| crystal | symmetry | system | functional | result |
|---|---|---|---|---|
| AlPdSr2 | R3m, #160 | - | PET-OMat-S (machine-learned potential) | lowest optical phonon at the zone centre (negative if imaginary) 73.70 cm⁻¹ |
| Ni4Fe | R-3m, #166 | substitutional Cu impurity at the Ni site (next to 3 Fe and 9 Ni), 1/28 substitution | r2SCAN | lattice constant a 2.479 Å; lattice constant c 30.46 Å; mean distance from the doped site to its 12 nearest neighbours 2.497 Å; change in volume per atom 0.278 % |
| Pb4MgSe5(100) surface | C2/m, #12 | t_film = 12.2 Å | optPBE-vdW | electron affinity 3.58 eV |
| In4Ga2PAs5 | Pmm2 | neutral In vacancy (site 1 of 4), 24-atom cell | LDA | theoretical gap between filled and empty levels 0.000 eV |